Ca2AsI (R-3m, #166) was studied in r²SCAN+rVV10 and r²SCAN, where its Frohlich constant for electrons equals 1.42, its E_b (electron polaron) equals 37 meV, its electron effective mass including polaronic renormalisation equals 0.58 m_0, its hole Fröhlich coupling constant equals 2.17, its E_bind of the hole polaron equals 57 meV and its hole polaron effective mass equals 2.1 m_0.
Ca2GaRhO5 (Cmc21, #36) was studied in r2SCAN, where its Frohlich constant for electrons equals 2.29, its E_b (electron polaron) equals 136 meV, its electron effective mass including polaronic renormalisation equals 1.7 m_0 and its mean energy of the longitudinal polar phonons equals 59 meV.
Within r²SCAN+rVV10 and r²SCAN, Ba2ZnS3 (Pnma, #62) is found to have a Frohlich constant for electrons of 1.90, an E_b (electron polaron) of 63 meV, an electron effective mass including polaronic renormalisation of 0.85 m_0, a hole Fröhlich coupling constant of 2.65, an E_bind of the hole polaron of 89 meV and a hole polaron effective mass of 2.3 m_0.
Sr2CrN3 (P-1, #2) was studied in r2SCAN, where its Frohlich constant for electrons equals 2.26, its E_b (electron polaron) equals 105 meV, its electron effective mass including polaronic renormalisation equals 2.3 m_0 and its mean energy of the longitudinal polar phonons equals 45 meV.